DFT results

Q: What does PET-OMAD-S (machine-learned potential) give for a neutral Zn-on-Sn antisite ($\mathrm{Zn_{Sn}}$) (site 1 of 3) in tetragonal Ca$_{2}$AgZn$_{3}$Sn$_{4}$ (P$\bar{4}$m2) (30-atom cell, from the pure elements)?
A: The formation energy is 0.14 eV.

Task: estimate the hybrid DFT (HSE06) result for a neutral O vacancy (next to 2 Na and 2 Zn) in KNaZn3O4 (Cm) (27-atom cell, from the pure elements) (remark: doubtful: it includes the strain energy of another functional's geometry).
Answer: formation energy 4.24 eV